PtCu3Au4 (space group C2/m) by DFT-r2SCAN -> electrons per atom (filled shells, Pt 5d) 9.2, band centre from the Fermi level (filled shells, Pt 5d) -2.57 eV, electrons per atom (filled shells, Cu 3d) 9.8, band centre from the Fermi level (filled shells, Cu 3d) -2.36 eV, electrons per atom (filled shells, Au 5d) 9.7, band centre from the Fermi level (filled shells, Au 5d) -4.68 eV
Li₃PrPm₂Te₆ (space group C2/m, no. 12) by r2SCAN+rVV10 -> electrons per atom (filled shells, Pr 5d) 1.9, electrons per atom (filled shells, Pm 5d) 1.9, electrons per atom (filled shells, Te 5s) 1.7, band centre from the valence band top (filled shells, Te 5s) -10.36 eV, electrons per atom (filled shells, Te 5p) 4.8, band centre from the valence band top (filled shells, Te 5p) -1.94 eV
Sb₄AsTe₇ (space group P3̄m1, no. 164) by r2SCAN+rVV10 -> electrons per atom (filled shells, As 4p) 3.1, band centre from the Fermi level (filled shells, As 4p) -4.16 eV, electrons per atom (filled shells, Te 5s) 1.9, band centre from the Fermi level (filled shells, Te 5s) -11.79 eV, electrons per atom (filled shells, Te 5p) 4.2, band centre from the Fermi level (filled shells, Te 5p) -3.36 eV
La₂Rh₂Zn (space group C2/c, no. 15) by DFT-r2SCAN -> electrons per atom (filled shells, Zn 3d) 9.9, band centre from the Fermi level (filled shells, Zn 3d) -7.18 eV
Rb2CaSnO4 (space group I-4) by DFT-r2SCAN -> electrons per atom (filled shells, O 2p) 5.2, band centre from the valence band top (filled shells, O 2p) -0.82 eV
LiPaCSe (space group R3̄m, no. 166) by DFT-r2SCAN -> electrons per atom (filled shells, Pa 6d) 2.7, electrons per atom (filled shells, Pa 5f) 1.5, band centre from the valence band top (filled shells, Pa 5f) -1.55 eV, electrons per atom (filled shells, C 2p) 2.9, band centre from the valence band top (filled shells, C 2p) -1.88 eV, electrons per atom (filled shells, Se 4p) 4.9
Ba3Bi2InO9 (space group P-3m1) by DFT-r2SCAN -> electrons per atom (filled shells, Ba 5p) 5.9, band centre from the Fermi level (filled shells, Ba 5p) -12.35 eV, electrons per atom (filled shells, Bi 6s) 1.1, band centre from the Fermi level (filled shells, Bi 6s) -9.60 eV, electrons per atom (filled shells, Bi 6p) 1.1, band centre from the Fermi level (filled shells, Bi 6p) -5.32 eV
Pd₁₂AgBi₃ (space group P4/mmm, no. 123) by DFT-r2SCAN -> electrons per atom (filled shells, Bi 6p) 2.9, band centre from the Fermi level (filled shells, Bi 6p) -4.62 eV
ScNb₄Te₈ (space group P6₃/mmc, no. 194) by r2SCAN+rVV10 -> electrons per atom (filled shells, Sc 3d) 1.8, band centre from the Fermi level (filled shells, Sc 3d) -2.86 eV, electrons per atom (filled shells, Nb 4d) 4.4, band centre from the Fermi level (filled shells, Nb 4d) -2.27 eV, electrons per atom (filled shells, Te 5s) 1.7, band centre from the Fermi level (filled shells, Te 5s) -11.53 eV
BaSr₅S₆ (space group C2/m, no. 12) by r2SCAN+rVV10 -> electrons per atom (filled shells, Ba 5p) 6.0, band centre from the valence band top (filled shells, Ba 5p) -11.38 eV, electrons per atom (filled shells, S 3p) 5.5, band centre from the valence band top (filled shells, S 3p) -1.02 eV
Y₂Ru₃Ir (space group R3̄m, no. 166) by DFT-r2SCAN -> electrons per atom (filled shells, Y 4d) 2.1, band centre from the Fermi level (filled shells, Y 4d) -2.40 eV, electrons per atom (filled shells, Ru 4d) 7.3, band centre from the Fermi level (filled shells, Ru 4d) -2.47 eV, electrons per atom (filled shells, Ir 5d) 7.9, band centre from the Fermi level (filled shells, Ir 5d) -2.88 eV
KTlBeF₆ (space group P2₁/m, no. 11) by DFT-r2SCAN -> electrons per atom (filled shells, K 3p) 6.0, band centre from the valence band top (filled shells, K 3p) -8.94 eV, electrons per atom (filled shells, Tl 6s) 0.6, band centre from the valence band top (filled shells, Tl 6s) -4.60 eV, electrons per atom (filled shells, Tl 6p) 0.5, band centre from the valence band top (filled shells, Tl 6p) -2.52 eV